{"formula": "tetragonal CrMnNi6", "sg": "#123", "xc": "PBEsol+DMFT", "largest persistent d-electron local moment in the paramagnet [μ_B]": 3.512, "largest unscreened (instantaneous) d-shell local moment [μ_B]": 3.669}
{"formula": "orthorhombic Fe4CoPt3B4", "sg": "#38", "xc": "PBEsol+DMFT", "largest persistent d-electron local moment in the paramagnet [μ_B]": 2.265, "largest unscreened (instantaneous) d-shell local moment [μ_B]": 2.591}
{"formula": "tetragonal VMnPt4Al2", "sg": "#99", "case": "sheared by +1.5% between the [100] and [001] axes", "xc": "PBEsol+DMFT", "largest persistent d-electron local moment in the paramagnet [μ_B]": 3.608, "largest unscreened (instantaneous) d-shell local moment [μ_B]": 3.747}
{"formula": "orthorhombic MnB4", "sg": "#71", "case": "-1.2% biaxial strain parallel to (100)", "xc": "PBEsol+DMFT", "largest persistent d-electron local moment in the paramagnet [μ_B]": 0.448, "largest unscreened (instantaneous) d-shell local moment [μ_B]": 1.787, "mass enhancement m*/m": 2.014}